Computed values

[RPBE on r2SCAN geometries] Ni2Al3 (space group P-3m1), Mn migration by the vacancy mechanism, on Ni's site, paired with a vacancy of Ni (remark: not checked against measurements): solute-vacancy binding energy (positive if they attract) = 0.13 eV
[r2SCAN-D4/SMD//B3LYP-D4 with no outer waters] aqueous conversion of [As(C3H3O4)2(OH)4]⁻ (octahedral, singlet, ligand bound by 2 carboxyl O, protonated at carboxyl O ×2) to [As(C3H2O4)2(OH)2]⁻ (octahedral, singlet, ligand bound by 4 carboxyl O), balanced by liquid water; ligand, in any protonation state: malonate (remark: not checked against measurements): standard Gibbs energy change at 25 °C = -19.4 kJ/mol
[HSE06] cristobalite-like germanium(IV) selenide (space group I-42d), Te substitutional on Se (Te_Se) (remark: a charge may not be stable; the host's gap may be too narrow): transition level above valence band (0/-2) = 2.17 eV, transition level below conduction band (0/-2) = 0.27 eV
[B3LYP-D4/C-PCM] acid hydrolysis of the Ti–N bond by aqueous H3O⁺ in the TiF3-NHTi(OH)3 cluster model of an oxidized titanium nitride surface, 3 further explicit waters, etchant at 1 mol/L, hydrolysis (remark: this method missed its lab check; the metal has fewer neighbors than in many solids, so may react far more easily than its film; the metal may hold too few waters; ωB97M-V's barriers on metals are below measured ones; forms with a further bridge, which can be much lower, were left out): Gibbs energy rise at 25 °C (between the two points that set ωB97M-V's barrier) = 31.0 kJ/mol
[harmonic transition-state theory on RPBE//rev-vdW-DF2] reaction Rh(EtCp)(cod)* + O* → Rh(cyclo[CCH2CH2CHCHCH2CH2CH])(EtCp)* + OH* on Rh(100), cod: 1,5-cyclooctadiene (remark: an adsorbed state has a lower form, perhaps behind a barrier): log10 of the forward rate constant in s⁻¹ (200 °C, per site at unit coverages) = 0.4, log10 of the forward rate constant in s⁻¹ (300 °C, per site at unit coverages) = 2.5, log10 of the forward rate constant in s⁻¹ (400 °C, per site at unit coverages) = 3.9
[r2SCAN+rVV10] clean Si(001)-2×1, reaction GeH3CH3(g) → GeH2CH3* + H* (dissociative adsorption) at facing atoms of two dimer rows (bare Si and bare Si), 2.36 nm² cell (remark: a state with two lone dangling bonds may have a lower, spin-polarized form): zero-point correction to the reaction energy (from the separated reactants to the product) = 0.04 eV
[r2SCAN] titanium-doped α-Ga2O3 (R-3c), 3.12% Ga-site substitution, 1.3×10²¹ cm⁻³, periodic array of neutral dopants, at the undoped r2SCAN lattice, site symmetry 1, no spin-orbit coupling (remark: not checked against measurements; another form is close in energy, and other methods may prefer it; dopant states pin the Fermi level, so the carrier count is an estimate): mean energy of the lowest majority-spin Ti d level in the conduction band (above the valence band edge) = 3.78 eV, bottom of the lowest majority-spin Ti d level in the conduction band (above the valence band edge) = 3.77 eV, top of the lowest majority-spin Ti d level in the conduction band (above the valence band edge) = 3.78 eV, filling of the lowest majority-spin Ti d level in the conduction band = 93 %, share on Ti of the lowest majority-spin Ti d level in the conduction band = 87 %
[r2SCAN] indium gallium zinc oxide (space group P2/m), Sn–vacancy defect pair (Sn_Ga–V_In), with its cations ordered, on the In site with 6 O neighbours at a mean 2.19 Å, net spin 2 μB at charge 0 and 1 μB at charge -1 (remark: one charge is never the lowest (negative U); the same atoms are lower as another defect): mass-weighted displacement ΔQ between the charge states (0/-1) = 1.40 amu^½ Å, largest displacement of an atom between the charge states (0/-1) = 0.08 Å